Computed values

bare Cu(111), surface Cu atom (bonded to 9 Cu, and to C of the adsorbate; 0.1 Å above the adsorbate-free surface's top heavy atom; one of 3 alike) beside the adsorbed product of the step W(CO)6 → W(CO)5* + CO*, coverage 1.14 per nm² / r²SCAN on r²SCAN+rVV10 geometries (remark: the product may have lower forms) / ground-state Bader charge of Cu: 0.10 e / Bader charge of Cu with the core hole (hole charge included): 0.57 e